Simulation summary

## SnGe (space group F-43m)
GGA-PBEsol results
E_form: 0.03 eV per atom

## cubic Ni3Si (space group Fm-3m)
DFT-LDA results
remark: doubtful: it includes the strain energy of another functional's geometry
E_form: -0.43 eV per atom
experimental value: Ni3Si (β', cubic, Pm-3m): formation enthalpy -35.5 kcal/mol